Computed values

Formula & System & Method & Remark & Energetically favoured charge state with E$_{F}$ at the top of the Al$_{0.25}$Ga$_{0.75}$N valence band [e] & q (E$_{F}$ at Al$_{0.25}$Ga$_{0.75}$N CBM) [e] \\
\hline
near-interface Si dangling bond (three N neighbours) with an extra O, Si$_{3}$N$_{4}$ on polar-face Al$_{0.25}$Ga$_{0.75}$N & 1.0 Å into the amorphous Si3N4 from interface 2, the N face, (000-1), of Al0.25Ga0.75N against Si3N4 & HSE06 & one site in one model; shallow levels aren't counted; a lower structure may be missing; the passivant also bonds to other atoms; its rebonding leaves an atom further out short of a bond & 1 & -1 \\